isolated Ru adatom on 2 ML of pseudomorphic Ag on Mo(110) / r2SCAN+rVV10 (remark: the added element's arrangement is assumed) / distance to the nearest Ag atom (at the easiest hop's saddle) 2.63 Å / height above the clean surface's outermost atom (at the easiest hop's saddle) 2.05 Å / Bader charge (at the easiest hop's saddle) 0.15 e / magnitude of its Hirshfeld spin moment (at the easiest hop's saddle) 2.85 μB
H/Ag(111) (single adatom) / r2SCAN+rVV10 / distance to the nearest Ag atom (at its lowest site) 1.93 Å / height above the clean surface's outermost atom (at its lowest site) 0.99 Å / Bader charge (at its lowest site) -0.24 e / magnitude of its Hirshfeld spin moment (at its lowest site) 0.00 μB / energy in the hcp hollow less that in the fcc hollow 0.005 eV
isolated Ru adatom on 2 ML of pseudomorphic Ag on W(110) / r2SCAN+rVV10 (remark: the adatom is partly embedded, or the surface buckles under it; probably depends on the cell's size; the added element's arrangement is assumed) / distance to the nearest Ag atom (at its lowest site) 2.68 Å / height above the clean surface's outermost atom (at its lowest site) 1.92 Å / Bader charge (at its lowest site) 0.11 e / magnitude of its Hirshfeld spin moment (at its lowest site) 2.68 μB
single adatom of Cu on the Pt(111) substrate capped with one pseudomorphic Ag layer / DFT (PBEsol) (remark: the added element's arrangement is assumed) / distance to the nearest Ag atom (at the easiest hop's saddle) 2.45 Å / height above the clean surface's outermost atom (at the easiest hop's saddle) 1.90 Å / Bader charge (at the easiest hop's saddle) 0.11 e / magnitude of its Hirshfeld spin moment (at the easiest hop's saddle) 0.00 μB